Compound  Space group  Functional  Result
AsSeS  P21, #4  r2SCAN+rVV10 and r2SCAN  highest longitudinal piezoelectric constant e 0.13 C/m²; hydrostatic d coefficient magnitude 4.5 pC/N; maximum effective transverse piezoelectric coefficient e_31,f 0.14 C/m²; largest energy harvesting figure of merit e_31,f²/ε 0.27 GPa
Ag2TeSeS2  Cc  r2SCAN+rVV10 and r2SCAN  highest longitudinal piezoelectric constant e 1.09 C/m²; hydrostatic d coefficient magnitude 54.3 pC/N; effective g_33 along the optimum direction 398 mV m/N; largest squared thickness coupling factor 32.4 %; highest electromechanical coupling k² in the thickness-shear mode 22.3 %; maximum effective transverse piezoelectric coefficient e_31,f 0.73 C/m²
Nb2PS10  P21212, #18  r2SCAN+rVV10 and r2SCAN  highest longitudinal piezoelectric constant e 0.02 C/m²; longitudinal piezoelectric d constant maximised over direction 1.2 pC/N; hydrostatic d coefficient magnitude 0.0 pC/N; effective g_33 along the optimum direction 24.8 mV m/N; largest squared thickness coupling factor 0.0 %; highest electromechanical coupling k² in the thickness-shear mode 0.1 %
(O2)SnF5  C2, #5  r2SCAN+rVV10 and HSE06  highest longitudinal piezoelectric constant e 0.26 C/m²; hydrostatic d coefficient magnitude 5.3 pC/N; maximum effective transverse piezoelectric coefficient e_31,f 0.75 C/m²
Y2ScInS6  R3, #146  r2SCAN meta-GGA  highest longitudinal piezoelectric constant e 0.55 C/m²; longitudinal piezoelectric d constant maximised over direction 5.6 pC/N; largest shear piezoelectric strain coefficient 9.5 pC/N; hydrostatic d coefficient magnitude 5.6 pC/N; effective g_33 along the optimum direction 33.5 mV m/N; largest squared thickness coupling factor 1.6 %
YBiV2O8  I-4m2, #119  r2SCAN meta-GGA  highest longitudinal piezoelectric constant e 0.09 C/m²; longitudinal piezoelectric d constant maximised over direction 0.2 pC/N; largest shear piezoelectric strain coefficient 5.6 pC/N; hydrostatic d coefficient magnitude 0.0 pC/N; effective g_33 along the optimum direction 1.0 mV m/N; largest squared thickness coupling factor 0.0 %
Ca3Sn2O7  Cmc21, #36  r2SCAN meta-GGA  highest longitudinal piezoelectric constant e 0.42 C/m²; longitudinal piezoelectric d constant maximised over direction 3.1 pC/N; largest shear piezoelectric strain coefficient 4.0 pC/N; hydrostatic d coefficient magnitude 0.1 pC/N; effective g_33 along the optimum direction 25.2 mV m/N; largest squared thickness coupling factor 0.6 %
Au2GeS3  Cmc21, #36  r2SCAN+rVV10 and r2SCAN  highest longitudinal piezoelectric constant e 0.10 C/m²; longitudinal piezoelectric d constant maximised over direction 2.5 pC/N; largest shear piezoelectric strain coefficient 3.7 pC/N; hydrostatic d coefficient magnitude 2.2 pC/N; effective g_33 along the optimum direction 33.8 mV m/N; largest squared thickness coupling factor 0.2 %
BiGaO3  Pmc21  r2SCAN meta-GGA  highest longitudinal piezoelectric constant e 4.63 C/m²; longitudinal piezoelectric d constant maximised over direction 34.6 pC/N; largest shear piezoelectric strain coefficient 82.5 pC/N; hydrostatic d coefficient magnitude 19.6 pC/N; effective g_33 along the optimum direction 108 mV m/N; largest squared thickness coupling factor 22.2 %
Cu3TaTeS3  R3m  r2SCAN meta-GGA  highest longitudinal piezoelectric constant e 0.17 C/m²; longitudinal piezoelectric d constant maximised over direction 3.3 pC/N; largest shear piezoelectric strain coefficient 5.5 pC/N; hydrostatic d coefficient magnitude 2.2 pC/N; effective g_33 along the optimum direction 53.5 mV m/N; largest squared thickness coupling factor 0.7 %
GaGeAsSe  P3m1, #156  r2SCAN+rVV10 and r2SCAN  highest longitudinal piezoelectric constant e 0.16 C/m²; longitudinal piezoelectric d constant maximised over direction 2.1 pC/N; largest shear piezoelectric strain coefficient 3.7 pC/N; hydrostatic d coefficient magnitude 1.3 pC/N; effective g_33 along the optimum direction 21.4 mV m/N; largest squared thickness coupling factor 0.3 %
InSnF3  Cm, #8  r2SCAN+rVV10 and r2SCAN  highest longitudinal piezoelectric constant e 0.82 C/m²; largest squared thickness coupling factor 21.9 %; highest electromechanical coupling k² in the thickness-shear mode 50.2 %; maximum effective transverse piezoelectric coefficient e_31,f 1.79 C/m²; largest energy harvesting figure of merit e_31,f²/ε 16.8 GPa
Te2SO4F6  P212121, #19  r2SCAN meta-GGA  highest longitudinal piezoelectric constant e 0.16 C/m²; longitudinal piezoelectric d constant maximised over direction 10.5 pC/N; largest shear piezoelectric strain coefficient 21.4 pC/N; hydrostatic d coefficient magnitude 0.0 pC/N; effective g_33 along the optimum direction 141 mV m/N; largest squared thickness coupling factor 1.6 %
AgFe2GaTe4  I-42m, #121  r2SCAN+rVV10 and PBEsol+U  highest longitudinal piezoelectric constant e 0.14 C/m²; longitudinal piezoelectric d constant maximised over direction 3.2 pC/N; largest shear piezoelectric strain coefficient 8.1 pC/N; hydrostatic d coefficient magnitude 0.0 pC/N; effective g_33 along the optimum direction 28.9 mV m/N; largest squared thickness coupling factor 0.2 %
Mg3CdO4  Pmn21, #31  r2SCAN meta-GGA  highest longitudinal piezoelectric constant e 1.52 C/m²; longitudinal piezoelectric d constant maximised over direction 20.2 pC/N; largest shear piezoelectric strain coefficient 24.7 pC/N; hydrostatic d coefficient magnitude 2.1 pC/N; effective g_33 along the optimum direction 185 mV m/N; largest squared thickness coupling factor 17.9 %
Ni2ScSbO6  R3, #146  PBEsol+U  highest longitudinal piezoelectric constant e 0.45 C/m²; longitudinal piezoelectric d constant maximised over direction 2.5 pC/N; largest shear piezoelectric strain coefficient 4.9 pC/N; hydrostatic d coefficient magnitude 0.4 pC/N; effective g_33 along the optimum direction 21.7 mV m/N; largest squared thickness coupling factor 0.6 %
YAgTeSe  P21, #4  r2SCAN+rVV10 and r2SCAN  highest longitudinal piezoelectric constant e 0.36 C/m²; longitudinal piezoelectric d constant maximised over direction 5.0 pC/N; largest shear piezoelectric strain coefficient 13.0 pC/N; hydrostatic d coefficient magnitude 0.9 pC/N; effective g_33 along the optimum direction 30.3 mV m/N; largest squared thickness coupling factor 0.8 %
Mg2CdZnO4  I-42m, #121  r2SCAN meta-GGA  highest longitudinal piezoelectric constant e 0.92 C/m²; longitudinal piezoelectric d constant maximised over direction 7.4 pC/N; largest shear piezoelectric strain coefficient 13.9 pC/N; hydrostatic d coefficient magnitude 0.0 pC/N; effective g_33 along the optimum direction 97.6 mV m/N; largest squared thickness coupling factor 5.8 %
Mg2ScNbO6  R3  r2SCAN meta-GGA  highest longitudinal piezoelectric constant e 1.13 C/m²; longitudinal piezoelectric d constant maximised over direction 7.0 pC/N; largest shear piezoelectric strain coefficient 14.3 pC/N; hydrostatic d coefficient magnitude 0.8 pC/N; effective g_33 along the optimum direction 37.5 mV m/N; largest squared thickness coupling factor 2.5 %
Ca2CrVO7  Cm  r2SCAN+U and HSE06  highest longitudinal piezoelectric constant e 0.44 C/m²; longitudinal piezoelectric d constant maximised over direction 5.0 pC/N; largest shear piezoelectric strain coefficient 13.6 pC/N; hydrostatic d coefficient magnitude 1.0 pC/N; effective g_33 along the optimum direction 55.7 mV m/N; largest squared thickness coupling factor 1.5 %
BaVOF4  Fdd2, #43  r2SCAN+U and HSE06  highest longitudinal piezoelectric constant e 0.71 C/m²; longitudinal piezoelectric d constant maximised over direction 8.6 pC/N; largest shear piezoelectric strain coefficient 12.6 pC/N; hydrostatic d coefficient magnitude 6.0 pC/N; effective g_33 along the optimum direction 94.0 mV m/N; largest squared thickness coupling factor 5.5 %
MgCd2O3  Cc, #9  r2SCAN meta-GGA  highest longitudinal piezoelectric constant e 1.03 C/m²; longitudinal piezoelectric d constant maximised over direction 12.0 pC/N; largest shear piezoelectric strain coefficient 21.1 pC/N; hydrostatic d coefficient magnitude 0.6 pC/N; effective g_33 along the optimum direction 125 mV m/N; largest squared thickness coupling factor 7.6 %
Al2Te5  Cmc21, #36  r2SCAN+rVV10 and r2SCAN  highest longitudinal piezoelectric constant e 0.80 C/m²; longitudinal piezoelectric d constant maximised over direction 57.9 pC/N; largest shear piezoelectric strain coefficient 148 pC/N; hydrostatic d coefficient magnitude 3.0 pC/N; effective g_33 along the optimum direction 133 mV m/N; largest squared thickness coupling factor 4.5 %
Al2CO  I-42d, #122  r2SCAN meta-GGA  highest longitudinal piezoelectric constant e 0.22 C/m²; longitudinal piezoelectric d constant maximised over direction 0.8 pC/N; largest shear piezoelectric strain coefficient 1.5 pC/N; hydrostatic d coefficient magnitude 0.0 pC/N; effective g_33 along the optimum direction 8.3 mV m/N; largest squared thickness coupling factor 0.1 %
WMoTe3Se  P-6m2, #187  r2SCAN+rVV10 and r2SCAN  highest longitudinal piezoelectric constant e 0.12 C/m²; longitudinal piezoelectric d constant maximised over direction 1.0 pC/N; largest shear piezoelectric strain coefficient 2.0 pC/N; hydrostatic d coefficient magnitude 0.0 pC/N; effective g_33 along the optimum direction 6.0 mV m/N; largest squared thickness coupling factor 0.1 %
Cu2InGaTe2Se2  C2, #5  r2SCAN+rVV10 and r2SCAN  highest longitudinal piezoelectric constant e 0.02 C/m²; longitudinal piezoelectric d constant maximised over direction 0.6 pC/N; largest shear piezoelectric strain coefficient 1.2 pC/N; hydrostatic d coefficient magnitude 0.1 pC/N; effective g_33 along the optimum direction 4.8 mV m/N; largest squared thickness coupling factor 0.0 %
BaAg2SiSe3S  P1  r2SCAN+rVV10 and r2SCAN  highest longitudinal piezoelectric constant e 0.22 C/m²; longitudinal piezoelectric d constant maximised over direction 5.3 pC/N; largest shear piezoelectric strain coefficient 12.1 pC/N; hydrostatic d coefficient magnitude 2.3 pC/N; effective g_33 along the optimum direction 49.9 mV m/N; largest squared thickness coupling factor 0.6 %
YInS2  R3m  r2SCAN+rVV10 and r2SCAN  highest longitudinal piezoelectric constant e 1.49 C/m²; longitudinal piezoelectric d constant maximised over direction 23.2 pC/N; largest shear piezoelectric strain coefficient 37.8 pC/N; hydrostatic d coefficient magnitude 28.8 pC/N; effective g_33 along the optimum direction 65.7 mV m/N; largest squared thickness coupling factor 7.0 %
BiVO4  C2, #5  r2SCAN meta-GGA  highest longitudinal piezoelectric constant e 1.41 C/m²; longitudinal piezoelectric d constant maximised over direction 38.2 pC/N; largest shear piezoelectric strain coefficient 63.4 pC/N; hydrostatic d coefficient magnitude 48.3 pC/N; effective g_33 along the optimum direction 254 mV m/N; largest squared thickness coupling factor 32.8 %
Ga4Sb3As  I-42m, #121  r2SCAN+rVV10 and r2SCAN  highest longitudinal piezoelectric constant e 0.27 C/m²; longitudinal piezoelectric d constant maximised over direction 2.9 pC/N; largest shear piezoelectric strain coefficient 5.0 pC/N; hydrostatic d coefficient magnitude 0.0 pC/N; effective g_33 along the optimum direction 20.3 mV m/N; largest squared thickness coupling factor 0.4 %
Ba2OS  Pmn21, #31  r2SCAN+rVV10 and r2SCAN  highest longitudinal piezoelectric constant e 1.00 C/m²; longitudinal piezoelectric d constant maximised over direction 17.7 pC/N; largest shear piezoelectric strain coefficient 20.3 pC/N; hydrostatic d coefficient magnitude 6.5 pC/N; effective g_33 along the optimum direction 131 mV m/N; largest squared thickness coupling factor 10.2 %
Rb2LiAsO4  Cmc21  r2SCAN meta-GGA  highest longitudinal piezoelectric constant e 0.06 C/m²; longitudinal piezoelectric d constant maximised over direction 2.7 pC/N; largest shear piezoelectric strain coefficient 6.2 pC/N; hydrostatic d coefficient magnitude 0.1 pC/N; effective g_33 along the optimum direction 41.0 mV m/N; largest squared thickness coupling factor 0.1 %